Within optB88-vdW//r2SCAN+rVV10, isopropoxodimethylaluminium adsorbed on a full inhibitor layer of acetic acid (bound by AcOH + OH* → C2H3O2* + H2O; 3.4 per nm²), less one molecule per cell, on OH-terminated amorphous SiO$_2$ (4.1 OH nm⁻²) (simulation cell cross-section 1.45 nm²) (remark: not checked against measurements; one patch of a glass that a learned potential made; the slab has a lower form) is found to have a molecular adsorption energy (negative if bound) of -1.47 eV.
Within r2SCAN+rVV10, HfCl4 adsorbed on a full inhibitor layer of trimethylamine (bound by NMe3 → C3H8N* + ½ H2; 3.4 per nm²) on bare W(110) (1.48 nm² cell) (remark: not checked against measurements; it binds more strongly between the inhibitors) is found to have a molecular adsorption energy (negative if bound) of -0.52 eV.
H2 adsorbed on surface product of MoO$_2$Br$_2$ + N-H* → N-MoO$_2$Br* + HBr on a-Si$_3$N$_4$ with 4.3 NH$_2$ and 4.3 NH sites per square nanometer (simulation cell cross-section 1.16 nm²) was studied in ωB97M-V//r2SCAN+rVV10 (remark: not checked against measurements; one patch of a glass that a learned potential made; the precursor's own reaction is doubtful; the slab has a lower form), where its molecular adsorption energy (negative if bound) equals -0.12 eV.
Within rev-vdW-DF2//r2SCAN+rVV10, tetrakis(dimethylamido)hafnium adsorbed on a full inhibitor layer of iodoethane (bound by EtI → C2H5* + I*; 2.7 per nm²) on bare Cu(111) slab (simulation cell cross-section 1.48 nm²) (remark: not checked against measurements) is found to have a molecular adsorption energy (negative if bound) of -0.63 eV.